Simulation summary

Q: What does r2SCAN ΔSCF on r2SCAN+rVV10 geometries give for a surface Al atom (bonded to 3 N, and to C of the adsorbate; 1.6 Å below the adsorbate-free surface's top heavy atom) beside reacted ZnEt2 (split into C2H5Zn (on F) and C2H5 (on Al)) on AlN(0001) slab with three F adatoms per four first-layer Al atoms (adsorbed at an areal density of 1.00/nm²) (remark: its lab check passed, but had no case like this; the slab has an unscreened polarization field; the slab's own field lowers the top's lines by roughly 0.55 eV against the substrate's; other products may be lower)?
A: The Al 2p3/2 CLS relative to the substrate component is -0.91 eV and the Al 2p3/2 XPS shift due to initial-state effects, measured from the substrate's own peak is -1.01 eV.

Task: estimate the HSE06 ΔSCF on r2SCAN+rVV10 geometries result for a surface Al atom (bonded to 5 O, and to Cl of the adsorbate; 0.3 Å below the adsorbate-free surface's top heavy atom) beside intact adsorbed SiMe3Cl on clean α-Al₂O₃(1-102) surface (adsorbed at an areal density of 0.82/nm²) (remark: its lab check passed, but had no case like this; at best metastable, as a reacted form is lower).
Answer: Al 2p3/2 CLS relative to the substrate component 0.27 eV